DFT results

When one triplet O2 molecule in a-Hf₂Si₂O₅N₂ (at one cell's lowest site, centred 2.44 Å from the nearest atom of the undisturbed glass, closest contact O to O 2.64 Å) is calculated with rev-vdW-DF2 on r2SCAN+rVV10 geometries (remark: not checked against measurements; a learned potential made the glass; the search can miss sites where the gas takes an electron or reacts), the solution energy (from the free gas, negative if bound) is 0.20 eV.

We ran HSE06 on r2SCAN geometries on an added Ta atom in a-SiN:H (H content 20 at.%) (charge +3, Fermi level at mid-gap, mean over cells' lowest sites) (remark: not checked against measurements; the glass is a bond-switching model; the glass settled further in some cells) and found that its solution energy (against a free Ta atom) is -3.15 eV.

When Br at a vacancy trap on the Al sublattice of cubic intermetallic RhAl (space group Pm3̄m) (Br next to 8 Rh and 6 Al, including the vacancy's formation, Br taken from HBr with release of H2, removed Al referred to the pure element) is calculated with RPBE on rescaled r2SCAN geometries (remark: not checked against measurements), the solution energy (without zero-point energy) is 5.76 eV and the solution energy (with zero-point energy from r2SCAN) is 5.76 eV.

We ran RPBE on r2SCAN geometries on Ge on Ru's site in RuSi (space group Pm-3m) (remark: not checked against measurements; may not be converged with the cell's size) and found that its solution energy (against bulk Ge and bulk Ru) is 4.64 eV.

We ran PBEsol on r2SCAN geometries on K on Si's site in NiSi (space group Pnma) (rich limits set by the pure elements or spontaneous vacancies, ignoring other compounds) (remark: not checked against measurements) and found that its solution energy (Ni-rich, K from bulk K) is 3.72 eV and its solution energy (Si-rich, K from bulk K) is 4.90 eV.

When an additional calcium atom in the amorphous Al₃O₃N matrix (charge +2, Fermi level at mid-gap, mean over cells' lowest sites) is calculated with HSE06 on r2SCAN geometries (remark: not checked against measurements; a learned potential made the glass; the glass settled further in some cells), the solution energy (against a free Ca atom) is -3.84 eV.

We ran PBEsol on rescaled r2SCAN geometries on F at a vacancy trap on the Hf sublattice of cubic hafnium carbide (HfC) (space group Fm3̄m) (F next to 5 Hf and 1 C, host C displaced off the lattice sites, including the vacancy's formation, F taken from HF with release of H2, removed Hf referred to the pure element) (remark: not checked against measurements) and found that its solution energy (without zero-point energy) is 6.87 eV and its solution energy (with zero-point energy from r2SCAN) is 6.80 eV.

When P trapped at a vacancy of Al in PtAl2 (space group Fm-3m) (P next to 4 Pt and 6 Al, including the vacancy's formation, P taken from PH3 with release of H2, removed Al referred to the pure element) is calculated with PBEsol on rescaled r2SCAN geometries (remark: not checked against measurements), the solution energy (without zero-point energy) is 0.62 eV and the solution energy (with zero-point energy from r2SCAN) is 0.43 eV.

When an additional lithium atom in the amorphous Ti₄₇N₃₃O₂₀ matrix (relaxed from the largest voids, mean over sites) is calculated with RPBE on r2SCAN geometries (remark: not checked against measurements; a learned potential made the glass), the solution energy (against bulk Li) is -0.54 eV.

When interstitial B in Ti5Si3 (space group P63/mcm) (most stable site, B next to 6 Ti, B taken from α-rhombohedral B) is calculated with r2SCAN (remark: not checked against measurements), the solution energy (without zero-point energy) is -1.07 eV.

We ran r2SCAN+rVV10 on one Ne atom in a-La₂Si₂O₇ (at one cell's lowest site, centred 2.91 Å from the nearest atom of the undisturbed glass, closest contact Ne to O 2.92 Å) (remark: not checked against measurements; a learned potential made the glass; a structure isn't fully relaxed) and found that its solution energy (from the free gas, negative if bound) is -0.19 eV and its zero-point correction to the solution energy is 0.02 eV.

When interstitial Cd in ZrN (space group Fm-3m) is calculated with PBEsol on r2SCAN geometries (remark: not checked against measurements; it pushes an atom of N off its site), the solution energy (against bulk Cd) is 11.55 eV.

We ran PBEsol on r2SCAN geometries on an additional titanium atom in the amorphous Si₄O₅N₂ matrix (charge +2, Fermi level at mid-gap, mean over cells' lowest sites) (remark: not checked against measurements; a learned potential made the glass; charge or spin leaves the guest in some cells; an electronic state is unsure) and found that its solution energy (against bulk Ti) is 2.06 eV and its solution energy (against a free Ti atom) is -3.77 eV.

We ran PBEsol on r2SCAN geometries on the point defect K_Si in cubic molybdenum silicide (Mo₃Si) (space group Pm3̄n) (rich limits set by the pure elements or spontaneous vacancies, ignoring other compounds) (remark: not checked against measurements) and found that its solution energy (Mo-rich, K from bulk K) is 7.44 eV and its solution energy (Si-rich, K from bulk K) is 8.92 eV.

We ran r2SCAN on the point defect Beᵢ in tetragonal tantalum nitride (Ta₄N₅) (space group I4/m) (remark: not checked against measurements) and found that its solution energy (against bulk Be) is 0.83 eV.

When amorphous SiOₓ (x = 1.5) containing one interstitial Rh atom (charge 0, mean over cells' lowest sites) is calculated with DD-PBE0 on r2SCAN geometries (remark: not checked against measurements; the glass is a bond-switching model; the glass settled further in some cells), the solution energy (against a free Rh atom) is -2.46 eV.

We ran PBEsol on r2SCAN geometries on an additional niobium atom in the amorphous Ru₅₀Zr₅₀ matrix (relaxed from the largest voids, mean over sites) (remark: not checked against measurements; a learned potential made the glass) and found that its solution energy (against bulk Nb) is 0.54 eV.

When the point defect Ir_Ru in tetragonal intermetallic Ru₂Al₃ (space group I4/mmm) is calculated with PBEsol on r2SCAN geometries (remark: not checked against measurements), the solution energy (against bulk Ir and bulk Ru) is -0.70 eV.

When the point defect Y_Ti in tetragonal titanium nitride (Ti₂N) (space group P4₂/mnm) (rich limits set by the pure elements or spontaneous vacancies, ignoring other compounds) is calculated with RPBE on r2SCAN geometries (remark: not checked against measurements), the solution energy (Ti-rich, Y from bulk Y) is 1.86 eV and the solution energy (N-rich, Y from bulk Y) is 0.08 eV.

We ran PBEsol on r2SCAN geometries on the point defect Os_Si in orthorhombic iridium silicide (IrSi) (space group Pnma) (remark: not checked against measurements) and found that its solution energy (against bulk Os and bulk Si) is 4.17 eV.

We ran optB86b-vdW on r2SCAN geometries on the point defect Cu_Al in trigonal intermetallic Ni₂Al₃ (space group P3̄m1) (the lowest of the inequivalent sites, rich limits set by the pure elements or spontaneous vacancies, ignoring other compounds) (remark: not checked against measurements) and found that its solution energy (Ni-rich, Cu from bulk Cu) is 0.25 eV and its solution energy (Al-rich, Cu from bulk Cu) is 1.28 eV.

When one H2O molecule in amorphous LaAlO3 (at one cell's lowest site, centred 2.27 Å from the nearest atom of the undisturbed glass, closest contact H to O 1.53 Å) is calculated with PBE0-D3(BJ) on r2SCAN+rVV10 geometries (remark: not checked against measurements; a learned potential made the glass; for the intact gas, which may also react with the glass), the solution energy (from the free gas, negative if bound) is -1.09 eV.

We ran HSE06 on r2SCAN geometries on an additional ruthenium atom in the amorphous Y₂Si₂O₇ matrix (charge +4, Fermi level at mid-gap, mean over cells' lowest sites) (remark: not checked against measurements; a learned potential made the glass) and found that its solution energy (against a free Ru atom) is -1.01 eV.

We ran optB86b-vdW on r2SCAN geometries on the point defect Gaᵢ in tetragonal CNTi₂ (space group I4₁/amd) (an ordered alloy) (remark: not checked against measurements; it pushes an atom of N off its site) and found that its solution energy (against bulk Ga) is 8.57 eV.

We ran r2SCAN on a vanadium dopant on a niobium site in tetragonal niobium nitride (Nb₄N₃) (space group I4/mmm) (the lowest of the inequivalent sites) (remark: not checked against measurements) and found that its solution energy (against bulk V and bulk Nb) is 0.13 eV.

When Ag on N's site in Ti2AlN (space group P63/mmc) is calculated with optB86b-vdW on r2SCAN geometries (remark: not checked against measurements), the solution energy (against bulk Ag and N2) is 9.86 eV.

When the point defect Auᵢ in hexagonal niobium nitride (NbN) (space group P6̄m2) is calculated with optB86b-vdW on r2SCAN geometries (remark: not checked against measurements; it pushes an atom of N off its site), the solution energy (against bulk Au) is 12.87 eV.

When amorphous SiOₓ (x = 1.5) containing one interstitial Ir atom (charge -1, Fermi level at mid-gap, mean over cells' lowest sites) is calculated with DD-PBE0 on r2SCAN geometries (remark: not checked against measurements; the glass is a bond-switching model), the solution energy (against a free Ir atom) is -4.67 eV.

We ran optB86b-vdW on r2SCAN geometries on the point defect Re_Si in tetragonal molybdenum silicide (MoSi₂) (space group I4/mmm) (remark: not checked against measurements; may not be converged with the cell's size) and found that its solution energy (against bulk Re and bulk Si) is 3.97 eV.

When the point defect Mg_V in trigonal vanadium nitride (V₂N) (space group P3̄1m) (rich limits set by the pure elements or spontaneous vacancies, ignoring other compounds) is calculated with RPBE on r2SCAN geometries (remark: not checked against measurements), the solution energy (V-rich, Mg from bulk Mg) is 1.60 eV and the solution energy (N-rich, Mg from bulk Mg) is 0.32 eV.

When the point defect Ca_Al in hexagonal vanadium aluminum carbide (V₂AlC) (space group P6₃/mmc) is calculated with RPBE on r2SCAN geometries (remark: not checked against measurements), the solution energy (against bulk Ca and bulk Al) is 2.98 eV.

When the point defect Pdᵢ in orthorhombic titanium silicide (TiSi₂) (space group Cmcm) is calculated with RPBE on r2SCAN geometries (remark: not checked against measurements), the solution energy (against bulk Pd) is 1.48 eV.